{"formula": "amorphous In-Zn oxide (In:Zn = 5:1)", "case": "In atom (bonded to 5 O at 2.05 to 2.34 Å), defect-free, quenched sample 4", "xc": "LAK on r2SCAN geometries", "remark": "such values missed their lab check, which had only other elements; a learned potential made the glass", "¹¹⁵In quadrupole coupling C_Q (eQV_zz/h) [MHz]": -349}
{"formula": "In-Ga-O in the amorphous phase (In:Ga at. ratio 1:1)", "case": "In atom (bonded to 5 O; 3.91 Å from the defect) at interstitial H (charge +1; as a hydroxyl; nearest metals Ga at 2.3 Å, Ga at 2.4 Å, Ga at 2.7 Å, Ga at 2.8 Å and In at 2.9 Å)", "xc": "LAK on r2SCAN geometries", "remark": "such values missed their lab check, which had only other elements; a learned potential made the glass", "¹¹⁵In quadrupole coupling C_Q (eQV_zz/h) [MHz]": 130}
{"formula": "In-Ga-O in the amorphous phase (In:Ga at. ratio 3:1)", "case": "In atom (bonded to 5 O; 2.88 Å from the defect) at interstitial H (charge -1; as H on metal; nearest metals In at 1.7 Å, In at 2.1 Å, In at 2.9 Å, Ga at 3.0 Å and In at 3.6 Å)", "xc": "DFT-r2SCAN", "remark": "such values missed their lab check, which had only other elements; a learned potential made the glass; usually not the lowest form at this charge; includes a lasting rearrangement of the glass", "¹¹⁵In quadrupole coupling C_Q (eQV_zz/h) [MHz]": 296, "electric field gradient asymmetry parameter": 0.87}
{"formula": "amorphous indium gallium zinc oxide with an atomic ratio of In:Ga:Zn = 4:2:3", "case": "In atom (bonded to 5 O; 3.97 Å from the defect) at an O vacancy holding two H (charge 0; as two H on metals; the missing O was bonded to 1 In, 1 Ga and 2 Zn; nearest metals Ga at 1.6 Å, Zn at 1.9 Å, In at 2.5 Å, Zn at 2.7 Å and Zn at 3.4 Å)", "xc": "HSE06 on r2SCAN geometries", "remark": "such values missed their lab check, which had only other elements; a learned potential made the glass", "¹¹⁵In quadrupole coupling C_Q (eQV_zz/h) [MHz]": -214}